Calculated properties

According to r2SCAN, Cu$_4$Au [C2/m] has a Cu 3d orbital occupancy per atom of 9.8, an occupied Cu 3d band centre relative to E$_F$ of -2.83 eV, an Au 5d orbital occupancy per atom of 9.7 and an occupied Au 5d band centre relative to E$_F$ of -5.19 eV.
At the r2SCAN level, Y$_2$Sc$_2$BiP [I4mm] shows a Bi 6p orbital occupancy per atom of 3.8, an occupied Bi 6p band centre relative to E$_F$ of -3.14 eV, a P 3p orbital occupancy per atom of 4.0 and an occupied P 3p band centre relative to E$_F$ of -3.57 eV.